Calculated properties

1. Co4AsO7 (F-43m): r²SCAN+U K_0 156 GPa
2. VNbAs2 (P2_1/m): r2SCAN meta-GGA K_0 122 GPa
3. SnTl3Nb (R-3m): r2SCAN meta-GGA K_0 61 GPa
4. Ti3InS6 (P-31m): r2SCAN meta-GGA K_0 31 GPa
5. MnLa6Te2 (P-62m): r2SCAN meta-GGA K_0 37 GPa
6. Mg5Fe3H20 (I-4): DFT (PBEsol) K_0 66 GPa
7. LiLa2TaO6 (P21/c): r2SCAN meta-GGA K_0 103 GPa
8. Co2Hf (P6_3/mmc): r2SCAN meta-GGA K_0 176 GPa; vs expt.: Co2Hf (Fd-3m): bulk modulus = 167 GPa
9. SrCa5Mn2As2F10 (R-3m): r²SCAN+U K_0 69 GPa
10. BaGeB2O6 (R-3c): r²SCAN+rVV10 K_0 126 GPa
11. Sr3GeBr2 (Immm): r²SCAN+rVV10 K_0 28 GPa
12. Nb2MnLi2O5 (R3m): r²SCAN+U K_0 153 GPa
13. AgNdRaTe3 (Cmcm): r²SCAN+rVV10 K_0 38 GPa
14. SbO5As (C2/c): r2SCAN meta-GGA K_0 85 GPa
15. diphosphorus pentoxide (P2_1/m): r²SCAN+rVV10 K_0 37 GPa; vs expt.: P2O5 (amorphous): bulk modulus = 25.3 GPa
16. MgLiNaS2 (P3m1): r²SCAN+rVV10 K_0 41 GPa
17. A15 trimolybdenum silicide: r2SCAN meta-GGA K_0 265 GPa
18. GeSi2O6 (P4_2/mnm): r2SCAN meta-GGA K_0 291 GPa
19. Mn3Ca2F10 (R-3m): r²SCAN+U K_0 104 GPa
20. Mg4La3Sb5O21 (P1): r²SCAN+U K_0 154 GPa
21. Ni2Ti4C (Fd-3m): r2SCAN meta-GGA K_0 184 GPa
22. TiSr2O3 (Immm): r2SCAN meta-GGA K_0 105 GPa
23. ThBeN2 (I-42d): r2SCAN meta-GGA K_0 156 GPa
24. VOF (P41212): r²SCAN+U K_0 171 GPa
25. NbNaN2 (R-3m): r2SCAN meta-GGA K_0 143 GPa
26. RhMn2Si (I-4m2): r2SCAN meta-GGA K_0 147 GPa
27. antimony arsenide (R-3m): r²SCAN+D4 K_0 30 GPa
28. SrGe2VO6 (C2/c): r²SCAN+U K_0 108 GPa
29. zincblende lithium fluoride: r²SCAN+rVV10 K_0 60 GPa; vs expt.: LiF (NaCl structure, Fm-3m): bulk modulus = 66.51 GPa (ultrasonic)
30. rhenium mononitride (P6_3/mmc): r2SCAN meta-GGA K_0 426 GPa
31. Hf4O5H6 (P2_1/m): r2SCAN meta-GGA K_0 202 GPa
32. copper iron selenide (P1): r²SCAN+rVV10 K_0 73 GPa